First-principles data

Within HSE06, PbS (Pnma) is found to have a theoretical band gap of 1.69 eV. In experiments on PbS (cubic, Fm-3m), the band gap is 0.41 eV (298 K). Within r2SCAN+U, clinopyroxene CaNiGe2O6 is found to have a free path beyond which half of the heat is carried at 300 K by the Boltzmann equation in r2SCAN+U of 27.0 nm, a share of the heat-carrying phonons' scattering that is by four-phonon collisions at 300 K by the Boltzmann equation in r2SCAN+U of 6.7 % and a share of the lattice thermal conductivity in r2SCAN+U at 300 K that is left in grains of 50 nm of 63.1 %. Within r2SCAN+rVV10, Hg3BeTe4 (P-43m) is found to have a net moment of 0.00 μB per atom. Within r2SCAN+rVV10, PdAg2 (P4/mmm) is found to have an energy of formation of -0.05 eV per atom. Within spin-polarised G0W0 from r2SCAN, MgCo2Mn2O8 (Imm2) (start: r²SCAN) is found to have a margin from the conduction edge up to the lowest empty d level by G0W0 from r2SCAN of 0.00 eV. Within r²SCAN, TaTc (Pm-3m) is found to have a density of 14.52 g/cm³, an energy above competing phases of -181 meV/atom, a cohesive energy of 7.69 eV/atom and a states at Fermi level of 0.21 per eV per atom. Within r2SCAN+rVV10, Zr3SiO8 (I-42m) is found to have a density of 5.57 g/cm³, an energy above competing phases of 38 meV/atom and a cohesive energy of 7.40 eV/atom. Within phonons alone in r2SCAN, at 300 K, ZrTiC (C2/m) is found to have a mean free path of electrons at 300 K in r2SCAN, with any correction for spin-orbit coupling of 4.5 nm and a phonon-limited resistivity at 300 K of 36.30 μΩ cm.